Calculated properties

With r2SCAN meta-GGA, we obtain for HoTaC2 [R-3m, rhombohedral] a bulk modulus K of 227 GPa. With r2SCAN meta-GGA, we obtain for PtAs [P6_3/mmc, hexagonal] a bulk modulus K of 157 GPa.